DFT results

With CHGNet 0.3.0 (machine-learned potential), we obtain for C (Cmcm) a lowest Γ-point phonon frequency excluding acoustic modes (imaginary reported as negative) of 167.7 cm⁻¹. Calculations on ordered Hf$_{0.25}$Zr$_{0.25}$Ti$_{0.5}$O$_{2}$ (C2/m) (under biaxial strain of -1% in the (100) plane) with r²SCAN yield an average volume per atom of 11 Å³ per atom. With PBE, we obtain for LiAg$_{3}$Cl$_{4}$ (P$\bar{4}$3m) (under biaxial strain of -3% in the (001) plane) a crystal density of 3.840 g/cm³, a mean nearest-neighbour (NN) spacing of 2.477 Å, a minimum first-shell coordination distance d$_{min}$ of Cl of 2.398 Å, a longest Cl bond length in the first coordination shell of 2.612 Å and a lattice strain Δd/d$_{0}$ of the (001) planes of 4.915 %. Calculations on CdZn2S2Se (P3m1) with PBEsol+D3(BJ) yield an average volume per atom of 21 Å³ per atom. Calculations on TaW2 (Fmmm) with PBE yield a crystal density of 18.16 g/cm³, a mean nearest-neighbour (NN) spacing of 2.752 Å, a cell parameter a of 3.217 Å, a cell length b of 4.575 Å, a c lattice constant of 13.63 Å and a ⟨d$_{NN}$⟩ (Ta site, 8-fold coordination) of 2.804 Å. Calculations on SrMg2Bi2 (P-3m1) (-1.2% uniaxial strain along [11-20]) with PBEsol yield a cell parameter a of 4.790 Å, a c lattice constant of 7.912 Å, a crystal density of 5.899 g/cm³, a mean nearest-neighbour (NN) spacing of 3.013 Å, a minimum first-shell coordination distance d$_{min}$ of Bi of 2.919 Å and a longest Bi bond length in the first coordination shell of 2.965 Å. With r²SCAN+D3(BJ), we obtain for ordered NaGaS$_{0.25}$Se$_{1.75}$ (P3m1) a crystal density of 3.869 g/cm³, a mean nearest-neighbour (NN) spacing of 2.666 Å, a cell parameter a of 3.770 Å, a c lattice constant of 33.32 Å and a ⟨d$_{NN}$⟩ (Na site, 4-fold coordination) of 2.892 Å. With PBE, we obtain for BeLu$_{2}$P$_{2}$S (P$\bar{6}$m2) a theoretical bandgap of 0.9 eV. With PET-OMAD-S (machine-learned potential), we obtain for PbSc$_{2}$B$_{2}$O$_{7}$ (R32) (uniaxially strained by +1% along [0001]) an average volume per atom of 17 Å³ per atom. Calculations on ordered InTe$_{0.25}$Se$_{0.5}$S$_{0.25}$ (Cm) with HSE06@PBE yield a theoretical minimum direct band gap of 0.667 eV. Calculations on MnNbAs$_{2}$ (P$\bar{3}$m1) (under biaxial strain of -1% in the (0001) plane) with LDA yield an electronic density of states near the Fermi level (within about 0.2 eV) of 0.592 states/eV per atom, an average electron speed at the Fermi level of 2.927 10⁵ m/s, a spin polarization near the Fermi level of -14.39 % and a max. atomic spin moment m$_{s}$ of 2.008 μB. With PBE, we obtain for ZrHfSi2 (Pmmm) (remark: doubtful: it includes the strain energy of another functional's geometry) an enthalpy of formation of -0.5 eV per atom.